Compound & Space group & Case & Theory & Result \\
\hline
Pd & - & (001)-oriented film, thickness t ≈ 10 Å & PBE & D(E) averaged from about 0.2 eV below to about 0.2 eV above E_F 2.012 states/eV per atom \\
NaMnO₂ & P2/c & neutral oxygen self-interstitial, 32-atom supercell & PBE & displacement d_max of the most displaced host atom 0.712 Å \\